Simulation summary

* orthorhombic RbO₄Br in Pnma: PBEsol+D3(BJ) (remark: doubtful) directional harmonic mean hole mass ⟨1/m_h*⟩⁻¹ 6.361 mₑ
* trigonal InPd₆Gd₂ in P3̄m1: MACE-MPA-0 (machine-learned potential) C44 9.71 GPa, Poisson's ratio (Hill) 0.390, speed of sound (longitudinal, polycrystalline) 3.528 km/s, polycrystalline transverse sound velocity 1.498 km/s, Debye temperature derived from elastic moduli 187.2 K
* orthorhombic HfSrO₃ in Ima2: DD-RSH-CAM calculated band gap E_g 6.0 eV; vs experiment: HfSrO3 (cubic perovskite, Pm-3m): band gap = 6.1 eV
* Sr2CaNbO6 in P21/c, neutral Nb vacancy, 40-atom cell: DFT-PBEsol electronic DOS in a window of about ±0.4 eV centered on the Fermi energy 0.247 states/eV per atom